Calculations on a monoclinic Tb5AsSe5(101) slab in C2/m, no. 12 with r²SCAN yield a work function of 3.1 eV. Calculations on rhombohedral InSnTe in R-3m, no. 166 with r2SCAN+rVV10 yield a lattice thermal conductivity along a at 300 K by the Boltzmann equation in r2SCAN of 6.09 W/(m K), a lattice thermal conductivity along b at 300 K by the Boltzmann equation in r2SCAN of 6.09 W/(m K), a free path beyond which half of the heat is carried at 300 K by the Boltzmann equation in r2SCAN of 81.8 nm, a mean lattice thermal conductivity with one isotope of each element at 300 K by the Boltzmann equation in r2SCAN of 4.54 W/(m K), a share of the heat-carrying phonons' scattering that is by four-phonon collisions at 300 K by the Boltzmann equation in r2SCAN of 15.0 % and a lattice thermal conductivity in its best direction at 300 K by the Boltzmann equation in r2SCAN of 6.09 W/(m K). Calculations on trigonal Sc3TeI7 in P3m1, no. 156 with r²SCAN yield an electronic permittivity by r2SCAN of 5.50. Calculations on the (31-2) surface of Sc4Zn in C2/m with GGA-PBEsol yield a surface energy of 1.3 J/m². Calculations on TbBi in Pm-3m with r2SCAN+rVV10 yield a density of 10.58 g/cm³, an energy above competing phases of 373 meV/atom and a states at Fermi level of 0.72 per eV per atom. Calculations on a chalcopyrite-type zinc tin antimonide(101) slab with r2SCAN+rVV10 yield a surface energy of 0.7 J/m². Calculations on luzonite-type InGa3N4 with HSE yield a formation energy of -0.3 eV per atom. Calculations on hexagonal V4InAlC2 in P-6m2, no. 187 with r²SCAN yield a plasma energy in r2SCAN of 3.70 eV, a resistivity at 300 K of a square wire 8 nm wide in r2SCAN of 30.1 μΩ cm, a phonon-limited resistivity at 77 K by Ziman's formula in r2SCAN of 1.76 μΩ cm, a Drude lifetime of the electrons at 300 K in r2SCAN of 14.0 fs, a rise of the phonon-limited resistivity with temperature at 300 K in r2SCAN of 0.441 % per K and a ratio of the highest to the lowest resistivity by direction in r2SCAN of 2.76. Calculations on Li3LuP2 in P-3m1 with r²SCAN yield a volume of 15 Å³ per atom. Calculations on mullite-type Bi2Ga4O9 (gap: own, wavelength: 580, thickness: 500) with r2SCAN with independent particles and r2SCANh's gap, at 580 nm yield a refractive index at 580 nm, if that lies below the direct gap of 2.076 and a birefringence at 580 nm, if that lies below the direct gap of 0.030. Calculations on ZrGeTe4 in Cmc21 (wavelength: 2000, thickness: 2000, diameter: 20, bias: 3, gap: HSE06, bands: semilocal) with a photodiode's simulation (drift-diffusion, with HSE06's gap and AMSET on r2SCAN's bands) yield a quantum efficiency at 2000 nm of 0.00 % and a bandwidth-efficiency product of 0.00 GHz. With r²SCAN, we obtain for trigonal SrCrTeO6 in P312, no. 149 a magnetic moment of 0.0 μB per atom. Calculations on a cadmium germanium diphosphide chalcopyrite(116) slab with r²SCAN yield a surface energy of 0.8 J/m². Calculations on the (10-11) face of hexagonal zirconium(III) nitride (ZrN) in P63/mmc, no. 194 with r²SCAN yield a surface energy of 2.3 J/m². In the lab, Li2O2 (P63/mmc) shows a formation enthalpy of -633 kJ/mol, or -1.64 eV/atom (298 K). With r²SCAN, we obtain for hexagonal dilithium peroxide in P63/mmc, no. 194 a formation energy of -1.5 eV per atom. Calculations on monoclinic Be2Si2AsP3 in C2, no. 5 with the Bethe-Salpeter equation for an X-ray absorption spectrum (on r2SCAN's bands) yield a cross-section at the first peak of the Be K edge by the Bethe-Salpeter equation of 4.70 Mb.